Relaxed structures from a DFT study of Mg on Ti's site in TiC (Fm-3m)

They can include metastable forms and reference structures, such as a clean host or a free molecule. Learned potentials proposed many of the starting structures, and made any amorphous part.

A periodic cell (C64MgTi63), relaxed in PBEsol:
128
Lattice="0 8.5862 8.5862 8.5862 0 8.5862 8.5862 8.5862 0" pbc="T T T"
Ti 2.137 0.001 2.139
C 2.142 2.146 2.144
Ti 4.29 2.148 2.146
C 4.291 4.295 2.147
Ti 6.437 4.295 2.146
C 6.44 6.443 2.144
Ti 8.584 6.448 2.139
C 8.584 8.588 2.219
Ti 4.291 0.001 4.293
Ti 2.145 2.148 4.292
C 4.291 2.149 4.293
Ti 6.437 2.148 4.293
C 2.146 4.295 4.293
Ti 4.291 4.295 4.293
C 6.436 4.295 4.293
Ti 8.584 4.295 4.293
C 4.291 6.44 4.293
Ti 6.437 6.441 4.292
C 8.584 6.438 4.298
Ti 10.731 6.441 4.292
C 6.434 8.588 4.298
Ti 8.584 8.588 4.296
C 10.734 8.588 4.298
C 8.584 10.738 4.298
Ti 6.444 0.002 6.446
Ti 4.291 2.148 6.439
C 6.44 2.146 6.441
Ti 8.584 2.141 6.446
Ti 2.145 4.295 6.439
C 4.291 4.295 6.438
Ti 6.437 4.294 6.439
C 8.584 4.3 6.436
Ti 10.731 4.294 6.439
C 2.142 6.443 6.441
Ti 4.29 6.441 6.439
C 6.437 6.44 6.438
Ti 8.584 6.438 6.436
C 10.731 6.44 6.438
Ti 12.878 6.441 6.439
C 4.297 8.588 6.436
Ti 6.435 8.588 6.436
C 8.584 8.588 6.448
Ti 10.733 8.588 6.436
C 12.871 8.588 6.436
C 6.437 10.735 6.438
Ti 8.584 10.737 6.436
C 10.732 10.735 6.438
C 8.584 12.875 6.436
Mg 8.584 0.001 8.586
Ti 6.444 2.141 8.586
Ti 10.724 2.141 8.586
C 8.584 2.221 8.586
Ti 4.291 4.295 8.586
C 6.434 4.3 8.586
Ti 8.584 4.298 8.586
C 10.734 4.3 8.586
Ti 12.877 4.295 8.586
Ti 2.137 6.448 8.586
C 4.297 6.438 8.586
Ti 6.435 6.438 8.586
C 8.584 6.45 8.586
Ti 10.733 6.438 8.586
C 12.871 6.438 8.586
Ti 15.031 6.448 8.586
C 2.217 8.588 8.586
Ti 4.294 8.588 8.586
C 6.446 8.588 8.586
Ti 8.584 8.588 8.586
C 10.722 8.588 8.586
Ti 12.874 8.588 8.586
C 14.951 8.588 8.586
C 4.297 10.737 8.586
Ti 6.435 10.737 8.586
C 8.584 10.726 8.586
Ti 10.733 10.737 8.586
C 12.871 10.738 8.586
C 6.434 12.875 8.586
Ti 8.584 12.877 8.586
C 10.734 12.875 8.586
C 8.584 14.955 8.586
Ti 8.584 2.141 10.725
Ti 6.437 4.294 10.733
C 8.584 4.3 10.736
Ti 10.731 4.294 10.733
Ti 4.29 6.441 10.733
C 6.437 6.44 10.733
Ti 8.584 6.438 10.735
C 10.732 6.44 10.733
Ti 12.878 6.441 10.733
C 4.297 8.588 10.736
Ti 6.435 8.588 10.735
C 8.584 8.588 10.724
Ti 10.733 8.588 10.735
C 12.871 8.588 10.736
Ti 15.031 8.588 10.725
C 6.437 10.735 10.733
Ti 8.584 10.737 10.735
C 10.732 10.735 10.733
Ti 12.878 10.735 10.733
C 15.026 10.732 10.73
C 8.584 12.875 10.736
Ti 10.731 12.881 10.733
C 12.877 12.881 10.734
C 10.728 15.029 10.73
Ti 8.584 4.295 12.879
Ti 6.437 6.441 12.879
C 8.584 6.438 12.873
Ti 10.731 6.441 12.879
C 6.434 8.588 12.873
Ti 8.584 8.588 12.875
C 10.734 8.588 12.873
Ti 12.877 8.588 12.879
C 8.584 10.738 12.873
Ti 10.731 10.735 12.879
C 12.877 10.736 12.879
Ti 15.023 10.735 12.878
C 10.732 12.881 12.879
Ti 12.877 12.881 12.879
C 15.022 12.881 12.879
C 12.877 15.026 12.879
Ti 8.584 6.448 15.032
C 8.584 8.588 14.953
Ti 10.724 8.588 15.032
C 10.728 10.732 15.028
Ti 12.877 10.735 15.025
C 12.877 12.881 15.024
Ti 15.023 12.881 15.025
C 15.026 15.03 15.028
